Computed values

| crystal | symmetry | functional | absorptive part of the interband relative permittivity at 3 eV | absorptive part of the interband relative permittivity at 5 eV |
|---|---|---|---|---|
| Ba2PdPt3Al4 | P-4m2 | r2SCAN meta-GGA | 4.5 | 5.2 |